Sn3TiO8 (space group Pmm2) | r²SCAN | magnetic moment per atom: 0.00 μ_B/atom